Task: estimate the DFT-PBEsol result for Ni at the Σ3 (112)[1-10] symmetric tilt grain boundary in fcc Rh (one solute atom per 0.71 nm²) (remark: the same calculation in r2SCAN missed its lab check).
Answer: segregation energy from a substitutional site in bulk Rh (negative if bound) (most stable site) -0.18 eV